First-principles data

According to r²SCAN+rVV10, tetragonal HfAu<sub>2</sub> [No. 139] (remark: the magnetic order is undecided) has a total magnetic moment per atom of 0.06 μB/atom.
At the r2SCAN level, cubic Bi<sub>2</sub>O<sub>3</sub> [No. 220] shows a total magnetic moment per atom of 0.00 μB/atom.